Q: What does HSE06 on r2SCAN geometries give for an O atom (bonded to 1 Ga and 2 Zn; 3.32 Å from the defect) at an O vacancy holding one H (charge +1; as H on metal; the missing O was bonded to 1 In, 2 Ga and 1 Zn; nearest metals Ga at 1.8 Å, Zn at 2.1 Å, In at 2.3 Å, Ga at 2.3 Å and Ga at 3.4 Å) in InGaZnO4 (amorphous) (remark: such values missed their lab check; a learned potential made the glass)?
A: The ¹⁷O quadrupolar coupling constant C_Q is -4.53 MHz.